Computed values

[PBE+D3(BJ)] rhombohedral tetraaluminium tricarbide, (11-20) slab, 5.0 Å film: theoretical bandgap energy = 0.27 eV; vs observed: bulk Al4C3 (R-3m): band gap 3.0 eV (approximate value)